Computed values

formula	symmetry	theory	remark	formation energy [eV/atom]	experiment
HfWNbC3	P3m1	PBE	doubtful: it includes the strain energy of another functional's geometry	-0.50	-
NaLi2F3	Immm	PET-MAD-S 1.6+D3(BJ) (machine-learned potential)	-	-3.12	-
HfSnSe4	I-4	PET-OMAD-S (machine-learned potential)	-	-0.57	-
cubic Li3Bi	Fm-3m	r2SCAN	-	-0.65	formation enthalpy = -230 kJ/mol, or -0.596 eV/atom
AuZnAs	F-43m	r2SCAN	-	0.08	-
K2CaF4	I4/mmm	PBEsol	-	-3.23	-
SrAg2Si2	I4/mmm	LDA	-	-0.38	-
NbZr3N4	P-6m2	LDA	-	-1.98	-
AlNbC2	P3m1	PET-OMat-S (machine-learned potential)	doubtful	0.02	-
In4P3As	R3m	PBEsol	-	-0.20	-
calcite-type magnesium carbonate	-	r2SCAN	doubtful: it includes the strain energy of another functional's geometry	-2.22	formation enthalpy = -1112.9 kJ/mol (298 K)
AgCu2Sn	P-6m2	r2SCAN	-	0.21	-